We ran transition-state theory on ωB97M-V//r²SCAN+rVV10 on the reaction O-H* + HfI4 → O-HfI3* + HI at a full inhibitor layer of butylphosphonic acid (bound by BuPO3H2 + OH* → PC4H10O3* + H2O; 3.3 per nm²), less one molecule per cell, on amorphous HfO2 with 6.7 OH per nm² (1.19 nm² cell, gas at 10 Pa) (remark: not checked against measurements; from a constrained structure, not a true saddle; one patch of a glass that a learned potential made; the products lie above the transition state; with estimated vibrations) and found that its log10 of the forward rate constant from the adsorbed state (s⁻¹) at 250 °C is 2.2.